Computed values

crystal	symmetry	method	net magnetic moment [μB per atom]
cubic Cd$_3$Nb	No. 221	DFT-r2SCAN	0.0
orthorhombic RhVGe	No. 62	DFT-r2SCAN	0.0
ZnCN2	I-42d	r²SCAN+D4	0.0
cubic LiNaCl$_2$	No. 227	r²SCAN+rVV10	0.0
rhombohedral Zn$_3$CuTa$_2$	No. 166	DFT-r2SCAN	0.0
orthorhombic OsMo$_2$	No. 63	DFT-r2SCAN	0.0
RbCd2	Fd-3m	DFT-r2SCAN	0.0
monoclinic PbPdC$_4$N$_4$	No. 13	r²SCAN+rVV10	0.0
orthorhombic ReP	No. 62	DFT-r2SCAN	0.0
hexagonal Au$_4$SrRb	No. 191	DFT-r2SCAN	0.0
Cs3PdF5	P4/mmm	r²SCAN+rVV10	0.0
cubic Ag$_2$MgCa	No. 225	DFT-PBEsol	0.0